When TlAg(NO2)2 in C2/m is calculated with DFT (r2SCAN), the density is 5.29 g/cc, the energy above the convex hull of competing phases is 145 meV atom⁻¹ and the atomisation energy per atom is 3.53 eV atom⁻¹.
We ran DFT (r2SCAN) on Ba2Nb3O9 in Cmmm, no. 65 and found that its density is 5.88 g/cc, its energy above the convex hull of competing phases is 20 meV atom⁻¹, its atomisation energy per atom is 6.60 eV atom⁻¹ and its D(E_F) is 0.19 per eV per atom.